Simulation summary

Task: estimate the RPBE result for Si• with Ge, O and Si back bonds near the interface of HfO2/SiO2 on Si0.5Ge0.5(001) coherently strained to Si (0.7 Å into the Si0.5Ge0.5 from interface 1, the upper (001) face of Si0.5Ge0.5 against SiO2, total charge 0, reaction: among the atoms of Si• + H2S, a step that breaks Ge-Si, Hf-S and S-H and forms Si-H and Si-S) (remark: one path at one site in one model; not checked against measurements).
Answer: initial-state energy relative to the isolated neutral dangling bond and gas-phase H2S -0.21 eV and final-state energy on the reaction path, measured from the unreacted neutral dangling bond and isolated H2S -0.27 eV

Q: What does HISS give for a Si dangling bond with threefold C back-bonding near the nitrided SiO2/4H-SiC interfaces on the polar c-plane faces (0.7 Å into the 4H-SiC from interface 1, the Si face, (0001), of 4H-SiC against nitrided SiO2, total charge 0, reaction: Si• + H2S → Si-SH + H) (remark: one path at one site in one model; the bonds that change differ from those named; not checked against measurements)?
A: The initial-state energy relative to the isolated neutral dangling bond and gas-phase H2S is 0.89 eV and the E_TS relative to neutral DB + H2S(g) is 1.05 eV.

Q: What does RPBE give for an unsaturated bond on a Si atom bonded to three O atoms, close to the interface of SiO2 on Si0.75Ge0.25(001) strained to match Si (3.6 Å into the amorphous SiO2 from interface 2, total charge 0, reaction: Si• + H2S → Si-SH + H) (remark: one path at one site in one model; not checked against measurements)?
A: The initial-state energy relative to the isolated neutral dangling bond and gas-phase H2S is 0.37 eV and the final-state energy on the reaction path, measured from the unreacted neutral dangling bond and isolated H2S is 0.64 eV.